| Crystal | Space group | Case | Functional | Remark | Result |
|---|---|---|---|---|---|
| zirconium-doped Pca2_1 HfO<sub>2</sub> (50% of cation sites) with the dopants filling neighbouring cation planes perpendicular to the polar c axis successively | - | unstressed, Hf<sub>16</sub>Zr<sub>16</sub>O<sub>64</sub> simulation cell, polarization switching of 32 f.u. along the lowest unconstrained path identified | HSE06 on r2SCAN+rVV10 geometries | not checked against measurements | energy barrier for polarization reversal 68.2 meV per formula unit |
| AsIn | - | Zn<sub>i</sub> center, best-case growth conditions for incorporation, μ_Zn = 0 eV with the elemental standard state as zero | r2SCAN+rVV10 with HSE06 band edges + a hydrogenic model with r2SCAN's band mass | a lower state may be missing; not checked against measurements | formation energy at the VBM for charge state +1 0.71 eV; formation energy at the VBM for charge state 0 1.13 eV |
| Al<sub>7</sub>BN<sub>8</sub> | Cm | Ta<sub>Al</sub> center, chemically ordered alloy, 4b site, 4 N neighbors, mean bond length 1.90 Å | r2SCAN meta-GGA | - | tantalum Bader net charge at a total defect charge of +2 2.52 e; tantalum Bader net charge at a total defect charge of +1 2.17 e; tantalum Bader net charge at a total defect charge of 0 1.68 e; tantalum Bader net charge at a total defect charge of -1 1.22 e; tantalum Bader net charge at a total defect charge of -3 0.92 e |
| Si<sub>3</sub>Ti<sub>5</sub> | P6<sub>3</sub>/mcm | Ni<sub>Ti</sub> center, most favorable crystallographically distinct site, rich conditions limited only by the pure elements or spontaneous vacancies, no other intermetallics or compounds included | RPBE on r2SCAN geometries | not checked against measurements; a lower electronic state may exist | heat of solution of bulk nickel at the Ti-rich limit 0.87 eV; heat of solution of bulk nickel at the Si-rich limit -0.33 eV |
| Ru(CH3)Cp adsorbed on Ru(0001) | - | - | RPBE//rev-vdW-DF2 | the same calculation in rev-vdW-DF2 missed its lab check | formation energy relative to Ru(s), CH<sub>4</sub>(g) and H<sub>2</sub>(g) 7.66 eV |
| a-HfO<sub>2</sub>/a-InGa<sub>3</sub>Zn<sub>2</sub>O<sub>8</sub> stack | - | Ga atom (bonded to 4 O at 1.83 to 1.95 Å; 2.5 Å from the defect's centre; 5.1 Å into the amorphous InGa3Zn2O8 from the interface) at an O vacancy (charge 0; 4.1 Å into the amorphous InGa3Zn2O8 from the interface) in a stack | HSE06 ΔSCF | atoms' shifts narrowly missed their lab check; one small model of the interface; includes a wider rearrangement of the stack | Ga 2p XPS peak shift toward higher binding energy from the average position inside the amorphous InGa<sub>3</sub>Zn<sub>2</sub>O<sub>8</sub> before the defect is introduced 0.28 eV |
| V_O near the nitrided SiO<sub>2</sub>/polar-face 4H-SiC interface | - | in amorphous SiO<sub>2</sub>, 5.4 Å from interface 2 (nitrided SiO<sub>2</sub> on C-face 4H-SiC(000-1)), site bonded to 2 Si | TASK | one site in one model; a lower state of another sort isn't counted; not converged with the cell's size; the same calculation in HSE06 missed its lab check | spacing of the (q/q−1) and (q+1/q) charge transition levels, U_eff = ε(q/q−1) − ε(q+1/q), at q = +1 -0.67 eV |
| amorphous Ta<sub>2</sub>O<sub>5</sub> film surface with an areal OH density of 4.7/nm² | - | reaction Ru(tmm)(CO)3 → Ru(tmm)(CO)2* + CO (Ru(tmm)(CO)3 = tricarbonyl(trimethylenemethane)ruthenium) at a full inhibitor layer of trimethoxy(propyl)silane (bound by Si(nPr)(OMe)3 + H* → SiC5H13O2* + CH4O; 1.6 per nm²), 1.27 nm² surface unit cell, gas-phase pressure of 10 Pa | transition-state theory on r2SCAN+rVV10 | not checked against measurements; an unconfirmed saddle; one patch of a glass that a learned potential made; the slab has a lower form; with estimated vibrations | log10 of the net rate per site in s⁻¹ at 150 °C, for this reaction in the absence of competing ones -13.6; log10 of the net rate per site in s⁻¹ at 250 °C, for this reaction in the absence of competing ones -11.1; log10 of the net rate per site in s⁻¹ at 350 °C, for this reaction in the absence of competing ones -9.5 |
| B1 MgO | - | fully strained (001)-oriented film on VN, I4/mmm symmetry, pseudocubic axes a ≤ b | DFT-LDA | not checked against measurements | a 4.045 angstrom; lattice constant b 4.045 angstrom; unit-cell edge length c 4.235 angstrom; volume per f.u. 17.32 Å3 |
| Au | Fm-3m | freestanding 1.32-nm-diameter nanowire oriented along the [100] direction, 32 atoms per unit cell | RPBE on rescaled r2SCAN geometries | - | N(E<sub>F</sub>) 0.354 states/(eV atom) |
| initially clean wurtzite ZnO(10-10) surface after adsorption of 8.9 HF molecules per nm² | - | 1.34 nm² surface cell | r2SCAN+rVV10 | a rebuilt layer, which a real surface needn't reach | avg. Bader partial charge prior to modification, surface O binding 1 added H -1.27 e; mean QTAIM (Bader) atomic charge of surface O in the modified surface, 1 added H attached -1.25 e; pre-modification average O–Zn back-bond distance (bonds that remain unbroken) at surface O sites that bind 1 added H 1.993 angstrom; final mean length of surviving O–Zn back bonds at surface O coordinated by 1 added H 1.940 angstrom |
| elementary step AlHCl<sub>2</sub>* + * → AlHCl* + Cl* on W(110) | - | - | RPBE//rev-vdW-DF2 | - | activation barrier relative to the adsorbed reactant 0.03 eV; energy of the activated complex relative to the reactant in the gas phase -2.11 eV |
| amorphous InGaO_x (In/Ga = 1/2) | - | O atom (bonded to 1 In and 2 Ga; 3.09 Å from the defect) at an O vacancy (charge 0; the missing O was bonded to 2 In and 2 Ga; nearest metals Ga at 1.5 Å, In at 1.9 Å, In at 2.3 Å, Ga at 2.5 Å and Ga at 3.4 Å) | r2SCAN meta-GGA | not checked against measurements; a learned potential made the glass; with the core hole its sign may differ | initial-state oxygen 1s core-electron binding energy minus its mean value in the film without defects -0.49 eV; O 1s binding energy shift in the initial-state approximation, relative to the same atom without the defect -0.21 eV |
| bare W(110) vs. amorphous Si<sub>3</sub>N<sub>4</sub> (4.3 nm⁻² NH<sub>2</sub>, 4.3 nm⁻² NH) | - | initial uptake of tetrakis(dimethylamido)hafnium after the inhibitor butanal (100 Pa; a layer with a one-molecule gap in each cell wherever it stays), at 10 Pa precursor | transition-state theory on r2SCAN+rVV10 (no better than guessing on published processes) | this method missed its lab check on sticking probabilities; first steps on ideal surfaces, not a film's selectivity; one patch of a glass that a learned potential made; the limits are for a further step that takes 1 s or no time; the slab has a lower form; this approach missed its lab check on selectivity; uptake on W(110) may be too high | lower limit of log10 r<sub>uptake</sub>(W(110)) − log10 r<sub>uptake</sub>(Si<sub>3</sub>N<sub>4</sub>) at 150 °C -3.3; lower limit of log10 r<sub>uptake</sub>(W(110)) − log10 r<sub>uptake</sub>(Si<sub>3</sub>N<sub>4</sub>) at 250 °C -3.1; lower limit of log10 r<sub>uptake</sub>(W(110)) − log10 r<sub>uptake</sub>(Si<sub>3</sub>N<sub>4</sub>) at 350 °C -2.7; upper limit of log10 of the uptake rate on W(110) over that on Si<sub>3</sub>N<sub>4</sub> at 150 °C -0.4; upper limit of log10 of the uptake rate on W(110) over that on Si<sub>3</sub>N<sub>4</sub> at 250 °C -0.7; upper limit of log10 of the uptake rate on W(110) over that on Si<sub>3</sub>N<sub>4</sub> at 350 °C -0.7 |
| polar o-phase of HfO<sub>2</sub> (Pca2₁) | - | (011) film, ε<sub>biax</sub> = +1%, homogeneous ferroelectric switching, oxygen-crossing path, Pbcm intermediate structure | DFT-LDA | the same calculation in r2SCAN+rVV10 missed its lab check; real films switch at far lower fields | E<sub>c</sub>,int from the path's maximum slope, forward direction 18.3 MV/cm; backward-switching intrinsic E<sub>c</sub>, from the steepest gradient of the energy–polarization path 18.3 MV/cm |
| F<sub>2</sub> on an otherwise clean Ir(111) surface | - | coverage 0.98 per nm², reacted: split into 2 × F (on Ir), 1 F-F bond opened | vdW-DF2 | - | shortest F(adsorbate)-Ir(surface) bond length 1.99 angstrom |